First-principles data

According to DD-PBE0 on HSE06 geometries, a complex of a C antisite on the Si site and an interstitial H atom in zinc-blende SiC (3C polytype, charge 0, spin 1/2, about C3v symmetry, nucleus: Si with 4 C at 1.87 to 1.95 Å, 3.06 Å from the atom with the most spin, mean of 6 alike) (remark: the isotropic part lacks core polarization) has an isotropic part of the ²⁹Si hyperfine tensor of -10.3 MHz and a b(²⁹Si) (A∥ = a + 2b) of -1.88 MHz.